Calculated properties

[PBEsol+DMFT] In₂Pd₄Zr₃ (P3̄m1): largest screened d-shell local moment in the paramagnetic phase = 0.013 μ_B, instantaneous d-shell moment (maximum over sites) = 0.803 μ_B, quasiparticle mass renormalisation = 1.011